formula & space group & theory & reflectance (λ = 450 nm) [%] & reflectance (λ = 550 nm) [%] & reflectance (λ = 633 nm) [%] & reflectance (λ = 650 nm) [%] \\
\hline
CaZr4Pd5 & P4/mmm & r2SCAN & 31 & 49 & 58 & 60 \\
ZrPdZn & Immm & r2SCAN & 56 & 57 & 61 & 61 \\
Sc$_4$CuAg & F-43m & r2SCAN & 49 & 62 & 57 & 57 \\
IrPdB & Fdd2 & r2SCAN & 49 & 49 & 52 & 53 \\
MgAg5In2 & I4/mmm & r2SCAN & 62 & 78 & 85 & 85 \\
Y$_3$Mg$_3$Ir$_2$Ga & P-62m & r2SCAN & 58 & 58 & 60 & 60 \\
Mg$_2$RuGa$_3$ & P6$_3$/mmc & r2SCAN & 49 & 52 & 55 & 55 \\
LiRh$_3$Cd$_4$ & I4/mmm & r2SCAN & 46 & 54 & 60 & 61 \\
YPdZnGe2 & I-4m2 & r2SCAN & 50 & 47 & 51 & 51 \\
Cu$_8$Au$_2$Si & C2/m & r2SCAN & 54 & 62 & 74 & 77 \\
Y$_2$FeAu & P4/mmm & r2SCAN & 37 & 43 & 50 & 53 \\
Ti$_4$VB$_6$ & Cmmm & r2SCAN & 44 & 46 & 52 & 53 \\